Relaxed structures from a DFT study of the ligand transfer Cl* + H(Me2amd) → Me2amd* + HCl (Me2amd = N,N'-dimethylacetamidinate), which hands Me2amd to a top Cu atom (originally bonded to 3 Cl) on CuCl(110)

They can include metastable forms and reference structures, such as a clean host or a free molecule. Learned potentials proposed many of the starting structures, and made any amorphous part.

A slab (C4Cl40Cu40H10N2), relaxed in r2SCAN+rVV10 with the first 32 atoms held:
96
Lattice="13.0353 0 0 -4.3451 12.2898 0 0 0 25" pbc="T T F"
Cl 12.092 0.632 6
Cl 7.573 3.756 6.148
Cl -0.889 9.803 6.06
Cl 0.627 3.82 6.333
Cl 3.107 6.953 6.313
Cl 5.099 0.715 6.448
Cl 9.608 7.147 6.45
Cl 5.309 10.296 6.463
Cu 8.016 5.711 7.099
Cu 1.366 5.764 7.077
Cu 10.294 0.225 7.223
Cu 11.758 2.483 7.181
Cu 5.871 2.699 7.224
Cu 3.611 8.974 7.188
Cu -2.691 9.455 7.329
Cu -1.094 11.67 7.266
Cu 2.145 3.43 7.918
Cu 6.045 8.844 7.964
Cu 6.531 0.424 8.143
Cu -1.965 7.074 8.071
Cl 1.945 0.923 8.221
Cl 4.275 4.064 8.2
Cu 4.342 6.754 8.201
Cu 12.612 0.35 8.257
Cu 8.169 3.28 8.26
Cl 10.572 4.003 8.264
Cu -0.366 9.421 8.283
Cl 8.449 10.142 8.255
Cl 1.986 10.181 8.281
Cl 8.697 0.835 8.622
Cl 6.624 6.789 8.587
Cl 0.17 7.002 8.607
Cu 11.888 2.839 9.702
Cu 5.672 2.898 9.67
Cu 3.304 9.011 9.709
Cu -3.21 9.312 9.854
Cu -1.219 12.272 9.908
Cl 1.028 3.755 10.097
Cl 5.427 9.923 10.134
Cl 5.337 0.708 10.22
Cl 9.835 6.973 10.187
Cl 3.256 6.833 10.299
Cl 11.838 0.659 10.368
Cl 7.651 3.843 10.381
Cl -1.08 10.013 10.375
Cu 1.088 5.954 10.705
Cu 5.264 12.115 10.737
Cu 7.813 6.122 10.823
Cl 4.41 3.776 11.677
Cl 11.07 3.925 11.848
Cl 2.258 9.996 11.865
Cl 2.166 0.9 11.96
Cl 8.601 9.986 11.952
Cu 2.175 3.57 12.219
Cl -0.18 7.108 12.217
Cu 6.249 9.489 12.205
Cl 8.398 0.857 12.311
Cu 10.516 6.298 12.285
Cl 6.33 7.031 12.296
Cu 0.091 0.248 12.409
Cu 1.716 12.187 12.379
Cu 8.986 3.952 12.491
Cu 3.843 5.79 12.515
Cu 0.143 9.719 12.523
Cu 1.424 5.816 13.242
Cu 9.644 8.546 13.234
Cu 3.901 9.411 13.24
Cu -0.826 2.551 13.266
Cu 8.208 6.239 13.334
Cu 5.343 11.624 13.254
Cu -0.663 11.984 13.355
Cu 4.489 3.658 13.853
Cl 3.062 7.252 13.996
Cl -1.477 10.021 14.007
Cl 11.659 0.573 14.053
Cl 5.216 1.114 14.051
Cl 0.894 3.787 14.074
Cl 7.498 4.103 14.051
Cl 10.047 6.829 14.525
Cl 5.701 9.783 14.469
H 5.532 5.746 14.824
H 2.943 2.261 15.602
N 4.245 3.883 15.712
H 6.736 7.435 15.73
N 5.484 5.804 15.834
C 3.422 2.866 16.368
C 4.818 4.808 16.435
C 6.406 6.714 16.476
H 7.289 6.199 16.868
H 4.025 2.195 16.987
H 2.631 3.311 16.976
H 5.923 7.269 17.282
C 4.771 4.852 17.93
H 4.297 3.972 18.348
H 5.782 4.927 18.332
H 4.223 5.737 18.261
